DFT results

According to HSE06 on r2SCAN geometries, an O atom (bonded to 2 In and 2 Zn; 2.84 Å from the defect) at interstitial H (charge -1; as H on metal; nearest metals Zn at 1.7 Å, In at 1.9 Å, Zn at 2.5 Å, Zn at 3.2 Å and In at 3.3 Å) in amorphous In-Zn oxide (In:Zn = 1:1) (remark: such values missed their lab check; a learned potential made the glass; usually not the lowest form at this charge) has a ¹⁷O quadrupole coupling C_Q (eQV_zz/h) of 1.07 MHz. At the r2SCAN + a Boltzmann size-effect model level, YIr2Si2 (I4/mmm) ((111) top surface, current in that plane and perpendicular to [1-10], single crystal with fully diffuse surfaces) (remark: not checked against measurements; its bulk resistivity comes from a calculation that missed its lab check) shows a resistivity at 295 K for a film thickness of 5 nm of 23.3 micro-ohm cm, a resistivity at 295 K for a film thickness of 10 nm of 17.9 micro-ohm cm and a resistivity at 295 K for a film thickness of 20 nm of 15.0 micro-ohm cm. According to HSE06 on r2SCAN geometries, an O atom (bonded to 2 In and 2 Zn; 3.52 Å from the defect) at an O vacancy (charge +2; the missing O was bonded to 1 In, 1 Ga and 2 Zn; nearest metals Zn at 1.9 Å, In at 2.4 Å, Zn at 2.8 Å, Ga at 2.8 Å and Ga at 3.6 Å) in a-In–Ga–Zn–O with cation ratio In:Ga:Zn = 2:1:1 (remark: such values missed their lab check; a learned potential made the glass; includes a lasting rearrangement of the glass) has a ¹⁷O quadrupole coupling C_Q (eQV_zz/h) of 1.71 MHz. According to r2SCAN+rVV10, a shorted metal-ferroelectric-metal structure of Pca2_1 Hf0.5Zr0.5O2(111) with Ru(0001) as top and bottom electrodes (6 cation planes thick, ordered alloy, hcp Ru strained to fit the film, abrupt single-domain model, polarization counted from cubic fluorite, polarized from bottom to top, with one added H atom in the top electrode, one per 45 Å², neutral cell, planes counted from the interface that the polarization points away from) (remark: not checked against measurements) has a layer-projected DOS at the Fermi energy, cation layer 1 of 0.090 per eV per cation, a layer-projected DOS at the Fermi energy, cation layer 2 of 0.0053 per eV per cation, a layer-projected DOS at the Fermi energy, cation layer 3 of 0.00026 per eV per cation, a layer-projected DOS at the Fermi energy, cation layer 4 of 0.00031 per eV per cation, a layer-projected DOS at the Fermi energy, cation layer 5 of 0.0061 per eV per cation and a layer-projected DOS at the Fermi energy, cation layer 6 of 0.11 per eV per cation. At the CCSD(T)//ωB97X-D3(BJ) level, the gas-phase dissociative electron attachment e⁻ + RuF2Cl → RuF2 + Cl⁻ (remark: not checked against measurements) shows a reaction threshold energy from thermochemistry at 0 K of -1.18 eV. According to DD-r2SCAN, a hydrogen–hydrogen defect pair (H_{i}–H_{i}) in hafnium silicate (No. 141) (minimum-energy configuration at every charge state) (remark: the pair may not be bound; not checked against measurements) has an ε(+2/0) − Ev of 4.58 eV, a pressure coefficient of the energy separation from the VBM up to the (+2/0) level of -3 meV/GPa and a d[EC − ε(+2/0)]/dP of 27 meV/GPa. According to HSE06 on r2SCAN geometries, an O atom (neighbours Ga at 1.81 Å (which has 3 O), Zn at 1.98 Å (4 O), In at 2.12 Å (5 O); 2.85 Å from the defect) at an O vacancy (charge +1; the missing O was bonded to 1 In, 1 Ga and 2 Zn; nearest metals Ga at 1.9 Å, In at 2.2 Å, Zn at 2.4 Å, Zn at 2.6 Å and Ga at 3.4 Å) in a-InGaZnO4 cooled at a rate of 270 × 10¹² K/s (remark: not checked against measurements; a learned potential made the glass; this form is never the stable one in HSE06) has a ¹⁷O a_iso of -43.7 MHz, a ¹⁷O hyperfine principal value (smallest in magnitude) of -33.2 MHz, an oxygen-17 principal hyperfine parameter A of intermediate magnitude of -34.0 MHz and a ¹⁷O hyperfine tensor eigenvalue of greatest magnitude of -63.8 MHz. According to ωB97M-V//ωB97X-D3(BJ), gaseous Rh(O2CH)3 (name: tris(formato)rhodium) (remark: not checked against measurements; far from the other functionals) has an IE_v of 9.93 eV and an AIE of 9.76 eV. At the B2GP-PLYP-D3(BJ)//ωB97X-D3(BJ) level, gaseous Ta(NtBu)⁺ (singlet, cation of: (tert-butylimido)tantalum) (remark: a ground state's spin is unsure) shows a singlet-to-triplet electronic energy change of 0.09 eV. According to optB88-vdW//rev-vdW-DF2, CO* on N-precovered Mo(110), 10.7 N nm⁻² (slab cell with a surface area of 1.12 nm²) (remark: the same calculation in rev-vdW-DF2 missed its lab check on clean surfaces; the layer has a lower arrangement that the search missed) has an adsorption energy E_ads (negative = bound) of -1.01 eV and an adsorption energy penalty vs. the clean surface (positive = weaker binding) of 0.90 eV. According to rev-vdW-DF2//r2SCAN+rVV10, the reaction butanal → C4H7O* + H* (by C-H scission, on the surface's metal atoms) on clean TiN(100) surface (in-plane cell area 1.16 nm²) (remark: not checked against measurements) has a final-state energy with products adsorbed, relative to reactants at infinite separation of -1.03 eV. At the HSE06 ΔSCF on r2SCAN geometries level, Al on Si's site next to Pt on Si's site in diamond cubic Si (Fd-3m) (charge -1, atom: Si with 3 Si at 2.31 to 2.36 Å and 1 Pt at 2.33 Å, 2.3 Å from the defect) (remark: such values missed their lab check; the ground state's spin is unsure; one k-point can split like atoms by about 0.3 eV; the frozen core may make Si's shifts 10 to 20% too large) shows a ΔBE(Si 2p) vs. defect-free bulk of -0.90 eV.